Simulation summary

We ran PET-OMat-S (machine-learned potential) on Al4 As4 Cd1 Te1 (R3m) and found that its formation energy per atom is -0.4 eV/atom.

We ran DFT-PBEsol on Cu1 In1 Sn1 (P2/m) and found that its formation energy per atom is 0.0 eV/atom.